compound; symmetry; theory; phonon-limited resistivity along the most conductive direction at 300 K [μΩ-cm]; ratio of the largest to the smallest principal resistivity; resistivity due to phonon scattering at 77 K, calculated with Ziman's formula [μΩ-cm]; temperature coefficient of the phonon-limited resistivity at 300 K [% per K]; Drude relaxation time at 300 K [fs]; ħω_p (PBEsol) [eV]
RhSb; Pnma; DFT-PBEsol; 23.59; 1.76; 5.12; 0.36; 13.7; 3.46